Computed values

With a mean-field microkinetic model on rev-vdW-DF2 (worse than guessing on published processes), we obtain for thermal ALD of MoSi2 on the Si-terminated MoSi2(10-11) surface of the hexagonal phase, with MoOCl4, SiHCl3 and H2 as first, second and third reactants (doses: 10 Pa for 2 s then 100 Pa for 10 s then 100 Pa for 10 s, with 5 s purges) (remark: this model missed its lab check; some by-products' volatility is assumed; saturation is unsure, as dense layers rebuild the surface; etching; that may be false, as this functional puts deposition too far uphill; the amount may depend on the film's assumed reach) a net GPC (Mo, 300 °C) of -0.51 atoms/nm², a net GPC (Si, 300 °C) of -1.0 atoms/nm², a net GPC (Mo, 400 °C) of -4.9 atoms/nm² and a net GPC (Si, 400 °C) of -9.9 atoms/nm².
Calculations on the MoO2Br2/HCOOH thermal ALD process for Mo on Mo(111) (doses: 10 Pa for 2 s then 100 Pa for 10 s, with 5 s purges) with a mean-field microkinetic model on optB88-vdW//rev-vdW-DF2 (worse than guessing on published processes) (remark: this model missed its lab check; a real surface may go on oxidising; no growth of Mo, with solid MoO2 favoured; that may be false, as this functional puts deposition too far uphill) yield a net GPC (Mo, 100 °C) of 0.00 atoms/nm², a net GPC (Mo, 200 °C) of 0.027 atoms/nm², a net GPC (Mo, 300 °C) of 0.00 atoms/nm² and a net GPC (Mo, 400 °C) of 0.00 atoms/nm².
With a mean-field microkinetic model on r2SCAN+rVV10//rev-vdW-DF2 (worse than guessing on published processes), we obtain for thermal atomic layer deposition of Mo2N from MoBr4 followed by NH3 on the Mo/N-terminated (001) surface of β-Mo2N (doses: 10 Pa for 2 s then 100 Pa for 10 s, with 5 s purges) (remark: this model missed its lab check; the model lacks some of a nitride's states, so a lack of growth may be false; growth from the precursor alone may be false; saturation is unsure, as dense layers rebuild the surface; no growth of Mo2N, with solid MoBr3 favoured; that may be false, as this functional puts deposition too far uphill) a net GPC (Mo, 100 °C) of 0.00 atoms/nm² and a net GPC (N, 100 °C) of 0.00 atoms/nm².
Calculations on Mo5Si3-on-Mo5Si3(110) thermal ALD (Si termination, Mo(N(CH3)2)4 first, SiHCl3 second, H2 third) (doses: 10 Pa for 2 s then 100 Pa for 10 s then 100 Pa for 10 s, with 5 s purges) with a mean-field microkinetic model on r2SCAN+rVV10//rev-vdW-DF2 (worse than guessing on published processes) (remark: this model missed its lab check; growth from the precursor alone may be false; the model has no sink for the precursor's carbon, so any that stays limits growth; some by-products' volatility is assumed; no growth of Mo5Si3, with solid C favoured; that may be false, as this functional puts deposition too far uphill) yield a net GPC (Mo, 100 °C) of 0.00 atoms/nm², a net GPC (Si, 100 °C) of 0.00 atoms/nm², a net GPC (Mo, 200 °C) of 0.12 atoms/nm² and a net GPC (Si, 200 °C) of 0.00 atoms/nm².